Relaxed structures from a DFT study of the aqueous equilibrium [Pd(C2H8N2)(H2O)2]²⁺ + C2H8N2 ⇌ [Pd(C2H8N2)2]²⁺ + 2 H2O; ligand, in any protonation state: ethylenediamine

They can include metastable forms and fragments. Learned potentials proposed many of the starting structures.

A dissolved species (4 C, 16 H, 4 N and 1 Pd atoms, charge +2, singlet), relaxed in B3LYP-D4 in a continuum of water:
25
pbc="F F F"
Pd 0 0 0
N 0.017 -2.061 -0.156
C 1.42 -2.521 -0.351
C 2.315 -1.685 0.542
N 2.035 -0.249 0.262
H -0.364 -2.447 0.715
H -0.585 -2.407 -0.909
H 1.679 -2.365 -1.408
H 1.515 -3.593 -0.121
H 3.377 -1.916 0.372
H 2.082 -1.87 1.601
H 2.416 0.346 1.004
H 2.503 0.039 -0.605
N -2.035 0.249 -0.262
C -2.315 1.685 -0.543
C -1.42 2.521 0.351
N -0.017 2.061 0.156
H -2.416 -0.346 -1.003
H -2.503 -0.039 0.605
H -3.377 1.916 -0.373
H -2.082 1.87 -1.601
H -1.515 3.593 0.121
H -1.679 2.365 1.408
H 0.364 2.447 -0.715
H 0.585 2.407 0.909

A dissolved species (4 C, 16 H, 4 N and 1 Pd atoms, charge +2, singlet), relaxed in B3LYP-D4 in a continuum of water:
25
pbc="F F F"
Pd -0.001 0 -0.001
N 1.323 -1.091 -1.154
C 1.308 -2.508 -0.698
C -0.126 -2.886 -0.387
N -0.675 -1.873 0.557
H 1.015 -1.031 -2.131
H 2.274 -0.713 -1.131
H 1.738 -3.17 -1.465
H 1.928 -2.574 0.208
H -0.738 -2.858 -1.3
H -0.189 -3.896 0.045
H -1.697 -1.932 0.597
H -0.34 -2.059 1.509
N 0.692 1.872 -0.536
C -0.313 2.895 -0.134
C -0.867 2.5 1.221
N -1.343 1.091 1.131
H 1.577 2.034 -0.043
H 0.905 1.947 -1.536
H 0.14 3.897 -0.104
H -1.111 2.894 -0.891
H -1.684 3.169 1.529
H -0.077 2.538 1.985
H -1.486 0.698 2.066
H -2.255 1.055 0.663

A dissolved species with 12 outer waters (4 C, 40 H, 4 N, 12 O and 1 Pd atoms, charge +2, singlet), relaxed in B3LYP-D4 in a continuum of water:
61
pbc="F F F"
Pd -0.179 0.141 -0.004
N -0.039 -1.902 0.225
C 1.391 -2.294 0.272
C 2.139 -1.245 1.077
N 1.817 0.085 0.5
H -0.497 -2.127 1.122
H -0.555 -2.435 -0.488
H 1.774 -2.325 -0.758
H 1.509 -3.294 0.716
H 3.224 -1.427 1.061
H 1.801 -1.253 2.124
H 2.073 0.856 1.131
H 2.333 0.222 -0.378
N -2.173 0.21 -0.542
C -2.492 1.572 -1.046
C -1.747 2.581 -0.192
N -0.316 2.192 -0.158
H -2.414 -0.498 -1.239
H -2.732 -0.017 0.293
H -3.577 1.753 -1.025
H -2.151 1.634 -2.09
H -1.869 3.601 -0.588
H -2.131 2.563 0.839
H 0.173 2.485 -1.019
H 0.183 2.642 0.619
O -0.881 -3.197 5.182
H -0.101 -2.674 5.429
H -1.556 -2.943 5.831
O 1.374 4.544 -4.55
H 1.789 4.153 -5.335
H 0.455 4.701 -4.817
O -2.061 -3.489 -1.302
H -2.937 -3.057 -1.129
H -2.154 -3.943 -2.152
O 2.9 0.556 -2.298
H 3.093 0.188 -3.172
H 2.39 1.393 -2.453
O -3.614 -1.099 1.715
H -2.932 -1.699 2.118
H -4.274 -0.942 2.406
O 4.937 1.56 -0.765
H 4.271 1.106 -1.34
H 5.003 1.007 0.028
O -1.657 -2.748 2.552
H -1.725 -3.627 2.109
H -1.394 -2.915 3.485
O -4.43 -2.343 -0.593
H -4.729 -1.639 -1.188
H -4.207 -1.884 0.254
O 3.36 3.733 -0.329
H 3.863 4.561 -0.314
H 4.028 3.008 -0.45
O 1.88 2.816 1.801
H 2.104 3.258 2.632
H 2.448 3.243 1.116
O 1.576 2.923 -2.303
H 2.195 3.37 -1.682
H 1.512 3.498 -3.099
O -1.725 -5.001 0.977
H -1.863 -4.539 0.114
H -2.484 -5.596 1.07
